compound	case	theory	remark	atoms-in-molecules (Bader) charge on the reacting zinc in the activated complex [e]	atoms-in-molecules (Bader) charge on the reacting oxygen in the activated complex [e]	atoms-in-molecules (Bader) charge on the reacting tungsten in the activated complex [e]	atoms-in-molecules (Bader) charge on the reacting fluorine in the activated complex [e]
bare a-InGaZnO<sub>4</sub>	reaction WF6 → WF5* + F* (dissociative adsorption), simulation box cross-sectional area: 1.16 nm2	r2SCAN+rVV10	one patch of a glass that a learned potential made; other bonds change too; charges from the smooth valence density	1.34	-1.03	3.32	-0.78